* amorphous SiO₂ surface model (OH coverage = 4.1 nm⁻²), band of the skeletal bend at N bonded to two C and Hf (mixed with the skeletal bend at Hf bonded to two N and two O; 2 modes per cell) at the reacting site after the step O-H* + O-Hf(NEtMe)3* → (O)2Hf(NEtMe)2* + HNEtMe (earlier: Hf(NEtMe)4 binds at O-H and loses NEtMe as HNEtMe), computational cell 1.5 nm² in area: r2SCAN+rVV10 (remark: one small patch, and a learned potential made the glass; the product may have lower forms) share of the assigned vibration in the band 42 %